ScBN2 (space group Cm) was studied in PET-OMAD-S (machine-learned potential) (remark: doubtful: it includes the strain energy of another functional's geometry), where its formation energy equals -1.24 eV per atom.

Within PBEsol, TiTaCSi (space group R3m) is found to have a formation energy of -0.64 eV per atom.

Within r2SCAN+rVV10, TiPtSe4 (space group P2/m) (remark: doubtful: it includes the strain energy of another functional's geometry) is found to have a formation energy of -0.78 eV per atom.

Within SevenNet-0+D3(BJ) (machine-learned potential), ScInGa₂O₆ (space group R3) is found to have a formation energy of -2.28 eV per atom.

Within revPBE, Cr₂VWMn₄ (space group R-3m) (remark: doubtful: it includes the strain energy of another functional's geometry) is found to have a formation energy of 0.09 eV per atom.

Within PBE, ScNbSi2 (space group Pmn21) is found to have a formation energy of -0.74 eV per atom.

ordered BaTi₀.₅Zr₀.₅O₃ (space group P4/mmm) was studied in PBEsol, where its formation energy equals -3.29 eV per atom.

Within revPBE+D3(BJ), K₅LiSe₃ (space group P-62m) is found to have a formation energy of -1.04 eV per atom.

LaMgBiSb (space group P4/nmm) was studied in PBE, where its formation energy equals -0.71 eV per atom.

YTaS2 (space group R-3m) was studied in PBE, where its formation energy equals -1.05 eV per atom.

MnCoBi (space group Pnma) was studied in PBEsol, where its formation energy equals 0.34 eV per atom.

Within AM05, Fe₂CoNi₂ (space group I4mm) (remark: doubtful: it includes the strain energy of another functional's geometry) is found to have a formation energy of 0.02 eV per atom.

TiMo (space group R-3m) was studied in r²SCAN (remark: doubtful: it includes the strain energy of another functional's geometry), where its formation energy equals 0.23 eV per atom.

Ti₂NbRu₄Al (space group R-3m) was studied in PBE, where its formation energy equals -0.69 eV per atom.

Within PET-OMAD-S (machine-learned potential), Ir₃AgCu₄Al₈ (space group Cm) is found to have a formation energy of -0.35 eV per atom.

IrPtNi₆Si₈ (space group Pm) was studied in MACE-MPA-0 (machine-learned potential), where its formation energy equals -0.55 eV per atom.

Within PBE+D3(BJ), MoVS₂Se₂ (space group P3m1) is found to have a formation energy of -0.84 eV per atom.

Li₂ZnAl (space group Fm-3m) was studied in PBE, where its formation energy equals -0.12 eV per atom.

Within revPBE, CuPt-ordered In₀.₅Ga₀.₅Sb is found to have a formation energy of -0.15 eV per atom.

PtCoSi4 (space group R-3m) was studied in PBEsol, where its formation energy equals -0.56 eV per atom.

Within rev-vdW-DF2, HfZr₂TaSe₈ (space group C2/m) is found to have a formation energy of -1.22 eV per atom.

K2OsH5Br (space group I4mm) was studied in PBEsol (remark: not the ground state; doubtful: it includes the strain energy of another functional's geometry), where its formation energy equals -0.23 eV per atom.

Within PW91, W₂MoSi₆ (space group C222) (remark: doubtful: it includes the strain energy of another functional's geometry) is found to have a formation energy of -0.29 eV per atom.

ordered MoS₀.₅Se₁.₅ (space group P-3m1) was studied in PBE+D3(BJ), where its formation energy equals -0.76 eV per atom.